DFT results

Within HSE06 on r2SCAN geometries, a Ga atom (bonded to 5 O; 3.73 Å from the defect) at interstitial H (charge +1; as a hydroxyl; nearest metals Ga at 2.4 Å, Ga at 2.5 Å, Ga at 2.5 Å, Ga at 2.6 Å and Zn at 2.8 Å) in amorphous InGaZnO4 of low density (5.24 g/cm³) (remark: such values missed their lab check; a learned potential made the glass) is found to have a C_Q (e²qQ/h) of ⁷¹Ga of -21.8 MHz.